Computed values

When Co2RuZnC in P4/mmm is calculated with DFT (r2SCAN), the shear modulus G is 96.9 GPa, the tensile modulus is 253 GPa, the ν is 0.30, the D$_{calc}$ is 8.75 g/cm3, the bulk modulus −V(∂P/∂V) is 214 GPa and the universal anisotropy index (5G_V/G$_{R}$ + K$_{V}$/K$_{R}$ − 6) is 0.84.